DFT results

With GGA-PBEsol, we obtain for a free-standing 0.46 nm diameter [110] nanowire of cobalt aluminide (CoAl) in #221 (modeled as a periodic Al3Co3 cell of 6 atoms) (remark: partly reconstructed from the ideal cut) a largest atomic magnetic moment of 1.59 μB, a lowest atomic magnetic moment (negative if opposed to the largest) of -0.03 μB and a net sum of the atomic magnetic moments (per 6-atom cell) of 3.03 μB.
With GGA-PBEsol, we obtain for cleavage through a sheet of Nb on Co sites in the (0001) plane of cobalt (Co) in #194 (niobium sheet concentration 4.78/nm², equivalent to 1 in every 4 primitive planar cells, neutral supercell, split at an interlayer distance of 1.98 Å) a largest atomic magnetic moment (at a rigid opening of 0.25 Å) of 1.70 μB, a largest atomic magnetic moment (at a rigid opening of 0.45 Å) of 1.75 μB, a largest atomic magnetic moment (at a rigid opening of 0.56 Å) of 1.77 μB, a largest atomic magnetic moment (at a rigid opening of 0.65 Å) of 1.78 μB, a largest atomic magnetic moment (at a rigid opening of 0.9 Å) of 1.79 μB and a largest atomic magnetic moment (at a rigid opening of 1.4 Å) of 1.80 μB.
Calculations on a free-standing 0.76 nm thick (100) film of rhodium (Rh) in #225 (4-layer slab) with PBEsol on rescaled r²SCAN geometries (remark: functionals differ widely on its moments) yield a largest atomic magnetic moment of 0.00 μB.
With RPBE on rescaled r²SCAN geometries, we obtain for a free-standing 1.2 nm diameter [10-10] nanowire of MoP in P-6m2 (44 atoms per repeat, as Mo22P22) (remark: functionals differ widely on its moments) a largest atomic magnetic moment of 0.77 μB, a lowest atomic magnetic moment (negative if opposed to the largest) of -0.46 μB and a net sum of the atomic magnetic moments (per 44-atom cell) of 1.62 μB.
Calculations on a free-standing 0.45 nm diameter [001] nanowire of titanium aluminide (TiAl) in #123 (indices of the four-atom cell, 4 atoms per repeat, as Al2Ti2) with PBEsol on rescaled r²SCAN geometries yield a largest atomic magnetic moment of 0.89 μB, a lowest atomic magnetic moment (negative if opposed to the largest) of -0.01 μB and a net sum of the atomic magnetic moments (per 4-atom cell) of 1.76 μB.
Calculations on a free-standing 0.49 nm diameter [110] nanowire of IrAl in Pm-3m (6 atoms per repeat, as Al3Ir3) with RPBE on rescaled r²SCAN geometries (remark: functionals differ widely on its moments; its moments gain little, and may vanish with more k-points) yield a largest atomic magnetic moment of 0.00 μB.
Calculations on a free-standing 3.13 nm thick (100) film of rhodium aluminide (RhAl) in #221 (21 atomic layers, symmetric Al termination) with r²SCAN (remark: magnetic here, unlike the bulk, perhaps spuriously) yield a largest atomic magnetic moment of 0.27 μB, a lowest atomic magnetic moment (negative if opposed to the largest) of -0.27 μB and a net sum of the atomic magnetic moments (per 21-atom cell) of 0.00 μB.
With r²SCAN, we obtain for a free-standing 0.64 nm diameter [0001] nanowire of Os in P63/mmc (10 atoms per repeat) (remark: magnetic here, unlike the bulk, perhaps spuriously; functionals differ widely on its moments) a largest atomic magnetic moment of 0.66 μB, a lowest atomic magnetic moment (negative if opposed to the largest) of -0.65 μB and a net sum of the atomic magnetic moments (per 10-atom cell) of 0.02 μB.
With PBEsol on rescaled r²SCAN geometries, we obtain for a free-standing 0.21 nm thick (0001) film of VSi2 in P6222 (1 atomic layer) a largest atomic magnetic moment of 2.35 μB, a lowest atomic magnetic moment (negative if opposed to the largest) of -0.01 μB and a net sum of the atomic magnetic moments (per 3-atom cell) of 2.33 μB.
Calculations on a free-standing 0.66 nm thick (100) film of cobalt monosilicide (CoSi) in #198 (12-atomic-layer slab, Co/Si termination on both sides, each cut 0.87 Å above the adjacent Co/Si layer) with r²SCAN (remark: magnetic here, unlike the bulk, perhaps spuriously; functionals differ widely on its moments) yield a largest atomic magnetic moment of 0.85 μB, a lowest atomic magnetic moment (negative if opposed to the largest) of -0.04 μB and a net sum of the atomic magnetic moments (per 12-atom cell) of 3.16 μB.
Calculations on a free-standing 0.73 nm diameter [10-10] nanowire of TaN in P-6m2 (20 atoms per repeat, as Ta10N10) with r²SCAN (remark: magnetic here, unlike the bulk, perhaps spuriously) yield a largest atomic magnetic moment of 0.45 μB, a lowest atomic magnetic moment (negative if opposed to the largest) of -0.12 μB and a net sum of the atomic magnetic moments (per 20-atom cell) of 0.99 μB.
With PBEsol on rescaled r²SCAN geometries, we obtain for a free-standing 0.63 nm thick (100) film of W in Im-3m (4 atomic layers) (remark: functionals differ widely on its moments) a largest atomic magnetic moment of 0.00 μB.